{"compound": "alpha-Al2O3", "space_group": "R-3c", "system": "substitutional Ge impurity at the Al site (Ge_Al), charge +1, atom: Al with 6 O at 1.83 to 2.01 Å, 2.7 Å from the defect", "method": "r²SCAN", "ground-state q_Bader(Al) [e]": 2.52, "change in Al Bader charge relative to the perfect crystal [e]": 0.00}
{"compound": "wurtzite GaN", "space_group": "P63mc", "system": "substitutional Al impurity at the Ga site paired with a substitutional O impurity at the N site (Al_Ga–O_N), charge +1, atom: Al with 3 N at 1.87 to 1.88 Å and 1 O at 1.90 Å, part of the defect", "method": "r²SCAN", "ground-state q_Bader(Al) [e]": 2.42}
{"compound": "β-Si3N4(0001) (6.0 NH2/nm², 6.0 NH/nm²)", "system": "Al atom (bonded to H and 2 C, and to N of the surface) of intact adsorbed AlHMe2, coverage 0.67 per nm²", "method": "r2SCAN on r2SCAN+rVV10 geometries", "Bader atomic charge q(Al) in the electronic ground state [e]": 2.29, "QTAIM charge of Al in the presence of the core hole, including the hole's charge [e]": 2.34, "Bader electrons gained by the adsorbate upon core-hole creation (overestimates the charge transfer)": 0.20}
{"compound": "an extra Al atom in amorphous AlN", "system": "charge 0, mean over cells", "method": "r²SCAN", "remark": "a learned potential made the glass; charge or spin leaves the guest in some cells", "Al Bader charge, initial configuration of migration [e]": 1.83, "total magnetization at the starting point of the migration path [Bohr magnetons]": 1, "distance from Al to its nearest atom at the start of migration [Å]": 1.84, "distortion energy of the amorphous matrix in the initial state of migration [eV]": 5.52}
{"compound": "clean NiAl(110) surface", "system": "surface Al atom (bonded to 6 Ni and 4 Al, and to Cl of the adsorbate; level with the adsorbate-free surface's top heavy atom) beside adsorbed atomic Cl, coverage 1.08 per nm²", "method": "r2SCAN on r2SCAN+rVV10 geometries", "Bader atomic charge q(Al) in the electronic ground state [e]": 1.74, "QTAIM charge of Al in the presence of the core hole, including the hole's charge [e]": 0.30}
{"compound": "bare RuAl(110)", "system": "surface Al atom (bonded to 6 Ru and 4 Al, and to Ga of the adsorbate; 0.1 Å below the adsorbate-free surface's top heavy atom; one of 2 alike) beside reacted GaEt3 (split into C2H5Ga (on Al and Ru) and 2 × C2H5 (on Ru)), coverage 1.00 per nm²", "method": "r2SCAN on r2SCAN+rVV10 geometries", "remark": "other products may be lower", "Bader atomic charge q(Al) in the electronic ground state [e]": 1.93, "QTAIM charge of Al in the presence of the core hole, including the hole's charge [e]": 0.47}
{"compound": "one Al atom on free-standing graphene with a divacancy whose 4 rim atoms are replaced by N and O in turn", "system": "where it lands", "method": "r2SCAN+rVV10", "Bader charge of Al [e]": 1.83, "site-projected moment of Al (Hirshfeld scheme) [Bohr magnetons]": 0.68, "total magnetic moment [Bohr magnetons]": 1, "r_min(Al–N) [Å]": 1.94, "r_min(Al–O) [Å]": 1.99}
{"compound": "hexagonal NbN", "space_group": "P-6m2", "system": "Al diffusion by exchange with a vacancy, on N's site, paired with a vacancy of N", "method": "r²SCAN", "net Bader charge of the Al atom in the transition state [e]": 1.25, "m_Al at the TS [Bohr magnetons]": 0.03, "saddle-point relaxation volume [Å3]": 15.1, "minimum Al-Nb distance at the transition state [Å]": 2.34, "minimum Al-N distance at the transition state [Å]": 2.95}